We ran r²SCAN on MnFe2Si3 [Cmmm] (on the lattice of MnFe2Ge3) and found that its lowest optical phonon at the zone centre (negative if imaginary) is 167.2 cm⁻¹.
We ran PBEsol on Zr2Cu3Si [R-3m] and found that its lowest optical phonon at the zone centre (negative if imaginary) is 127.8 cm⁻¹.
We ran r²SCAN on Co4PdPt3 [I4/mmm] and found that its lowest optical phonon at the zone centre (negative if imaginary) is 21.08 cm⁻¹.
We ran rVV10 on ZnIn2GeO6 [P-3m1] (in the ZnGa2GeO6 lattice) and found that its lowest optical phonon at the zone centre (negative if imaginary) is -53.51 cm⁻¹.
We ran r²SCAN on V5Ni [P2/m] (+1.5% biaxial strain in the (001) plane, other dimensions held) and found that its lowest optical phonon at the zone centre (negative if imaginary) is 137.4 cm⁻¹.
We ran PET-OMat-S (machine-learned potential) on La2AuNi2 [Immm] and found that its lowest optical phonon at the zone centre (negative if imaginary) is 74.83 cm⁻¹.
When Cs2HgGeCl6 [Fm-3m] is calculated with PBEsol, the lowest optical phonon at the zone centre (negative if imaginary) is 33.55 cm⁻¹, the mean electronic relative permittivity is 6.551, the long-wavelength refractive index (mean over directions) is 2.559 and the birefringence (extraordinary less ordinary index) is 0.000.
We ran PET-MAD-S 1.6 (machine-learned potential) on InAl3Sb2P2 [P3m1] (uniaxially strained by +1.5% along [1-100]) and found that its lowest optical phonon at the zone centre (negative if imaginary) is 42.25 cm⁻¹.
We ran LDA on Mg5S3Se2 [I-4m2] and found that its lowest optical phonon at the zone centre (negative if imaginary) is 57.69 cm⁻¹.
We ran PBEsol on Sc2SiGeO7 [Cm] and found that its lowest optical phonon at the zone centre (negative if imaginary) is 109.6 cm⁻¹, its mean electronic relative permittivity is 3.735 and its long-wavelength refractive index (mean over directions) is 1.933.
When CdGaSbTe [R3m] (+2.25% biaxial (0001) strain at constant perpendicular cell length) is calculated with PBEsol, the lowest optical phonon at the zone centre (negative if imaginary) is 34.60 cm⁻¹.
When In2AlN3 [P3m1] (ε_biax = -3% in the (0001) plane) is calculated with PBEsol, the lowest optical phonon at the zone centre (negative if imaginary) is 62.37 cm⁻¹, the mean lattice thermal conductivity at 300 K is 67.31 W/(m K), the lattice thermal conductivity across the c axis at 300 K is 78.02 W/(m K), the lattice thermal conductivity along the c axis at 300 K is 45.88 W/(m K) and the mean lattice thermal conductivity at 300 K with a single isotope of each element is 67.75 W/(m K).
We ran PBEsol on ScTiP2 [R-3m] (under an applied pressure of 5 GPa) and found that its lowest optical phonon at the zone centre (negative if imaginary) is 223.2 cm⁻¹.
When ScPtCuZn [F-43m] is calculated with HSE06, the lowest optical phonon at the zone centre (negative if imaginary) is 90.92 cm⁻¹.
We ran HSE06 on CdLa2VO6 [R-3] and found that its lowest optical phonon at the zone centre (negative if imaginary) is -373.1 cm⁻¹.
When BaCaSnO4 [Cmcm] (in the BaSrSnO4 lattice) is calculated with HSE06, the lowest optical phonon at the zone centre (negative if imaginary) is -156.2 cm⁻¹.